Calculated properties

PBEsol gives Cd1 Mg2 O4 Zn1 [R3m] a harmonic mean of the directional hole effective masses of 1.122 m_e, a G_H of 77.41 GPa, a VRH-averaged elastic modulus E of 199.9 GPa, a C11 of 266.6 GPa and a C12 of 104.5 GPa.
r2SCAN+D3(BJ) gives Br3 Cl1 Ga4 [Cm] (remark: doubtful: it relaxed to a cell whose proportions differ from the given one's by over 8%) a harmonic mean of the directional hole effective masses of 0.200 m_e, a G_H of 12.41 GPa, a VRH-averaged elastic modulus E of 30.16 GPa, a frequency of the highest optical mode at Γ in the computed cell of 330.0 cm^-1 and a Poisson's ratio (Voigt–Reuss–Hill average) of 0.215.
TASK gives Sn1 Te4 Y2 [C2/m] a harmonic mean of the directional hole effective masses of 0.481 m_e.
WC predicts that Li1 O4 Rb1 Se1 [F4̄3m] (remark: doubtful) has a harmonic mean of the directional hole effective masses of 2.422 m_e.
LDA predicts that Rb2CdF4 [I4/mmm] has a harmonic mean of the directional hole effective masses of 0.937 m_e, a G_H of 18.59 GPa, a VRH-averaged elastic modulus E of 50.06 GPa, a C11 of 106.8 GPa and a C12 of 19.78 GPa.
AM05+U gives Be1 Cd2 S2 Se2 Zn1 [Pm] a harmonic mean of the directional hole effective masses of 0.382 m_e.
TASK gives Pt1 Rb2 [Fm3̄m] (remark: doubtful) a harmonic mean of the directional hole effective masses of 8.457 m_e.
r2SCAN+rVV10 gives F6 K1 La1 Pb1 [P3] (remark: doubtful) a harmonic mean of the directional hole effective masses of 2.537 m_e.
TASK gives Ag1 Ca1 In1 Se3 [Cm] (remark: doubtful) a harmonic mean of the directional hole effective masses of 0.854 m_e.
r2SCAN predicts that Hg1 Mg3 S2 Te2 [P3m1] has a harmonic mean of the directional hole effective masses of 0.298 m_e.
r2SCAN+D3(BJ) gives Al1 Ga3 S2 Se2 [Pm] a harmonic mean of the directional hole effective masses of 0.416 m_e, a frequency of the highest optical mode at Γ in the computed cell of 429.1 cm^-1 and a Ga₂SeS–Al₂SeS mixing energy (P2/m endmembers as reference) of -12.32 meV/atom.
r2SCAN predicts that Ba2 Ga1 O6 V1 [Fm3̄m] (remark: doubtful) has a harmonic mean of the directional hole effective masses of 1.379 m_e.
PBEsol predicts that KHI2 [I4/mcm] has a harmonic mean of the directional hole effective masses of 0.697 m_e, a G_H of 5.69 GPa, a VRH-averaged elastic modulus E of 14.50 GPa, a C11 of 22.21 GPa and a C12 of 11.63 GPa.
r2SCAN predicts that Bi2 Cu1 Mn1 O6 [C2/m] (remark: not the ground state) has a harmonic mean of the directional hole effective masses of 1.460 m_e and a largest atomic spin magnetic moment of 2.654 Bohr magnetons.
PBEsol gives As2 Cd1 P2 Sr4 Zn1 [Pm] a harmonic mean of the directional hole effective masses of 0.122 m_e, a G_H of 16.48 GPa, a VRH-averaged elastic modulus E of 43.15 GPa, a frequency of the highest optical mode at Γ in the computed cell of 345.3 cm^-1, a Poisson's ratio (Voigt–Reuss–Hill average) of 0.309 and an aggregate compressional wave velocity V_P of 3.675 km/s.
TM gives As1 Na1 Sn1 [P6₃mc] (remark: doubtful: the gap is so narrow that the bands may be inverted) a harmonic mean of the directional hole effective masses of 0.326 m_e.
r2SCAN gives Ba5SSe4 [Immm] a harmonic mean of the directional hole effective masses of 0.554 m_e.
MS0 gives calcium orthosilicate [Fddd] (remark: doubtful) a harmonic mean of the directional hole effective masses of 1.762 m_e.
r2SCAN predicts that Al1 As1 Ga3 Sb3 [Cm] has a harmonic mean of the directional hole effective masses of 0.114 m_e and a frequency of the highest optical mode at Γ in the computed cell of 333.7 cm^-1.
r2SCAN gives Ba1 Li2 Na2 P2 [R3̄m] (remark: doubtful) a harmonic mean of the directional hole effective masses of 0.537 m_e.
r2SCAN+D3(BJ) gives Cd1 S4 Se2 Zn5 [P3m1] a harmonic mean of the directional hole effective masses of 0.410 m_e.
r2SCAN gives Ge1 P2 Sr1 [I4̄2d] a harmonic mean of the directional hole effective masses of 0.356 m_e.
r2SCAN gives Ag2 Cl6 In1 Na1 [R3] (remark: doubtful) a harmonic mean of the directional hole effective masses of 2.643 m_e.
PBEsol gives O5 Y2 Zr1 [Cmcm] (remark: doubtful) a harmonic mean of the directional hole effective masses of 1.266 m_e.
r2SCAN+D4 gives tristrontium diphosphide [C2/m] (remark: doubtful) a harmonic mean of the directional hole effective masses of 0.913 m_e.
LDA (VWN) predicts that N2 O1 Zr2 [I4/mmm] (remark: doubtful) has a harmonic mean of the directional hole effective masses of 0.747 m_e.
PBEsol gives Ca1 Pb1 S1 Se1 [R3m] a harmonic mean of the directional hole effective masses of 0.292 m_e, a G_H of 32.06 GPa, a VRH-averaged elastic modulus E of 80.80 GPa, a C11 of 93.90 GPa and a C12 of 29.93 GPa.
PBEsol gives lithium metathiogermanate [Imm2] a harmonic mean of the directional hole effective masses of 1.032 m_e, a G_H of 11.64 GPa, a VRH-averaged elastic modulus E of 31.70 GPa, a Poisson's ratio (Voigt–Reuss–Hill average) of 0.362 and an aggregate compressional wave velocity V_P of 4.588 km/s.
LDA predicts that CdIn2Se2Te2 [C2] has a harmonic mean of the directional hole effective masses of 0.120 m_e.
PBEsol gives Ag4 Cs3 K1 O4 [P1] (remark: doubtful) a harmonic mean of the directional hole effective masses of 0.809 m_e.
r2SCAN predicts that Ba4YLu3O10 [C2] (remark: doubtful) has a harmonic mean of the directional hole effective masses of 0.962 m_e.
PBEsol gives magnesium metaniobate [P2₁/c] (remark: doubtful) a harmonic mean of the directional hole effective masses of 3.668 m_e.